Computed values

Formula & Symmetry & System & Method & Remark & Result \\
\hline
monoclinic HfO$_{2}$ & P2$_{1}$/c & Ni incorporated on the Hf sublattice (Ni$_\text{Hf}$), total spin moment of 1 μB in the -1 charge state and 2 μB in the -2 charge state & HISS & the spin is unsure; the host also self-traps holes; such values missed their lab check & vertical PL energy, valence band hole captured by the defect at q = -2 0.55 eV; vertical excitation energy from the VBM to the defect level, initial charge state -1 3.12 eV \\
diamond cubic Si & - & vanadium at an interstitial site, total spin moment of 3 μB in the +2 charge state and 4 μB in the +1 charge state & r2SCAN & this level is far from its measurements; such energies were too low in their lab check & vertical PL energy, conduction band electron captured by the defect at q = +2 0.55 eV; vertical excitation energy from the defect level to the CBM, initial charge state +1 0.59 eV; vertical PL energy, valence band hole captured by the defect at q = +1 0.19 eV; vertical excitation energy from the VBM to the defect level, initial charge state +2 0.22 eV \\
β-Si$_{3}$N$_{4}$ & P6$_{3}$/m & Cr incorporated on the Si sublattice (Cr$_\text{Si}$), total spin moment of 1 μB in the +1 charge state and 2 μB in the 0 charge state & DD-r²SCAN & such values missed their lab check & vertical PL energy, conduction band electron captured by the defect at q = +1 5.53 eV; vertical excitation energy from the defect level to the CBM, initial charge state 0 6.87 eV; vertical PL energy, valence band hole captured by the defect at q = 0 0.08 eV; vertical excitation energy from the VBM to the defect level, initial charge state +1 1.42 eV \\
4H-SiC & P6$_{3}$mc & Ir at an interstitial site (Ir$_\text{i}$), spin-polarized, total moment 1 μB at charge state +2 and 0 μB at charge state +1, not the lowest-energy structure but a metastable one at charge state +2 & DD-r²SCAN & one charge is never the lowest (negative U); such values missed their lab check & vertical PL energy, conduction band electron captured by the defect at q = +2 2.58 eV; vertical excitation energy from the defect level to the CBM, initial charge state +1 3.46 eV; vertical excitation energy from the VBM to the defect level, initial charge state +2 0.92 eV \\